Calculated properties

According to HSE06 hybrid DFT, Cd7Sn intermetallic [Fm-3m] (lattice parameters set to Ag7Sn values) (remark: without LO-TO splitting) has a maximum zone-center phonon frequency (no LO-TO splitting) of 199 cm-1.